We ran DFT (r2SCAN) on Bi_S (5-fold site) in BaLaAgS3 [Cmcm] (1 in 18) and found that its ΔE_sub is 3.4 eV. When Ge_Sb (5-fold site) in a sheet of InSb2S4F (1 in 8) is calculated with hybrid DFT (HSE06), the ΔE_sub is 0.6 eV. We ran PET-MAD-S 1.6 (machine-learned potential) on Ga_Zn in ScPt6Zn [P4/mmm] (1 in 4) and found that its ΔE_sub is -0.4 eV. We ran HSE06+D3(BJ) on As_S in SiSSe [P-1] (1 in 12) (remark: doubtful: it includes the strain energy of another functional's geometry) and found that its ΔE_sub is 2.3 eV. When Sb substituting for Te (site 2 of 5) in Pb5Cd2Se2Te5 [Cm] (1 in 15) is calculated with WC (remark: doubtful: it includes the strain energy of another functional's geometry), the ΔE_sub is 1.2 eV. We ran DFT (PBEsol) on Cd_In in chalcopyrite CuInTe2 (1 in 8) (remark: doubtful) and found that its ΔE_sub is 0.0 eV. When Ag_Mg in BaSrMgIn [F-43m] (1 in 8) is calculated with hybrid DFT (HSE06) (remark: doubtful), the ΔE_sub is -0.1 eV. We ran DFT (r2SCAN) on Si_Ga in Sc2Ag3Ga2 [C2/m] (1 in 8) and found that its ΔE_sub is 0.0 eV. When As_Ga in MAX-phase V2GaC (1 in 8) is calculated with r2SCAN+rVV10, the ΔE_sub is 0.1 eV. When Li substituting for Cu in Cu3Zn [Pm-3m] (1 in 24) is calculated with BEEF-vdW (remark: doubtful: it includes the strain energy of another functional's geometry), the ΔE_sub is -0.3 eV. We ran DFT (PBEsol) on Pt_Ga in Sc2AgGa [Fm-3m] (1 in 8) and found that its ΔE_sub is -1.2 eV. We ran SevenNet-l3i5 (machine-learned potential) on Zn substituting for Ge (site 3 of 3) in CaGe2O5 [P-1] (1 in 8) (remark: doubtful) and found that its ΔE_sub is 4.2 eV. When Al_In in ZrIr2In [I4/mmm] (1 in 8) is calculated with mBEEF (remark: doubtful: it includes the strain energy of another functional's geometry), the ΔE_sub is -1.4 eV. When Cd_In in Au3Ag7In2 [P2/m] (1 in 4) is calculated with SevenNet-0 (machine-learned potential), the ΔE_sub is 0.1 eV. When Pb_Ir in RhIrB2O6 [R-3] (1 in 4) is calculated with DFT (PBEsol), the ΔE_sub is 0.0 eV. We ran DFT (r2SCAN) on As_Sb in Y2Pt9Sb [P4/mmm] (1 in 4) and found that its ΔE_sub is 0.9 eV. When Pb_In (site 3 of 3) in In3GaSe4 [Cm] (1 in 12) is calculated with HSE06+D3(BJ) (remark: doubtful: it includes the strain energy of another functional's geometry), the ΔE_sub is 1.6 eV. When Ge_Sn in CdSn2Te3 [I4/mmm] (1 in 10) is calculated with DFT-LDA (remark: doubtful: it includes the strain energy of another functional's geometry), the ΔE_sub is 0.4 eV. When H_C (4-fold site) in Al8C3N4 [R-3m] (1 in 9) is calculated with PET-MAD-S 1.6 (machine-learned potential), the ΔE_sub is 1.0 eV. When Cl_Te in Pd7SnP2Te2 [I4/mmm] (1 in 4) is calculated with MACE-MPA-0 (machine-learned potential), the ΔE_sub is 0.3 eV. When Se_N (site 6 of 6) in HfZr4TiN6 [P4mm] (1 in 24) is calculated with N12 (remark: doubtful: it includes the strain energy of another functional's geometry), the ΔE_sub is 4.5 eV. We ran MACE-MPA-0 (machine-learned potential) on S_Cl (site 1 of 2) in Cs4AuHCl2 [P2/m] (1 in 8) and found that its ΔE_sub is 1.7 eV. We ran SOGGA on Y_Ta in Ba3Ta2O7 [I4/mmm] (1 in 4) (remark: doubtful: it includes the strain energy of another functional's geometry) and found that its ΔE_sub is -2.2 eV. We ran DFT (PBEsol) on Al substituting for Ru in Sr2TiRuO6 [Fm-3m] (1 in 4) and found that its ΔE_sub is -5.1 eV. When Zn_In (site 4 of 4) in Ca2LaIn9 [P4/mmm] (1 in 18) is calculated with r2SCAN+SOC (remark: doubtful: it includes the strain energy of another functional's geometry), the ΔE_sub is 0.6 eV. When Li_Ge in Cu2Sb-type MnAlGe (1 in 8) is calculated with hybrid DFT (HSE06) (remark: doubtful: it includes the strain energy of another functional's geometry), the ΔE_sub is 1.0 eV. When Bi_Sn in SnGe9 [I-4m2] (1 in 5) is calculated with DFT-LDA, the ΔE_sub is 1.1 eV. When Hg_Ag in Mg4PdAg2 [R-3m] (1 in 8) is calculated with DFT (PBEsol), the ΔE_sub is -0.3 eV. When Cs_K in K2HfNbO6 [Fm-3m] (1 in 8) is calculated with SevenNet-0 (machine-learned potential), the ΔE_sub is 1.1 eV. We ran DFT (PBEsol) on Pd_Au in Au2Cu [I4/mmm] (1 in 18) and found that its ΔE_sub is -0.4 eV. When As_Pt in damiaoite (PtIn2) (1 in 8) is calculated with PET-OMAD-S (machine-learned potential), the ΔE_sub is 1.0 eV. When As_Sb in In4P3Sb [Amm2] (1 in 4) is calculated with hybrid DFT (HSE06) (remark: doubtful: it includes the strain energy of another functional's geometry), the ΔE_sub is -0.5 eV.